Calculated properties

Compound, Symmetry, System, Method, Result
Ag2SnSbSe4, P2/m, -3.6% biaxial strain in the (001) plane, r2SCAN, maximum first-shell Se–neighbour separation r_max 2.875 Å; lattice strain perpendicular to the (001) planes 3.974 %
LiMgPdPb, F-43m, -, r2SCAN, elastic modulus C44 51.21 GPa; ν_VRH 0.317; polycrystalline P-wave velocity 3.672 km s⁻¹; aggregate shear-wave velocity V_S 1.902 km s⁻¹; Debye temperature (elastic) 242.1 K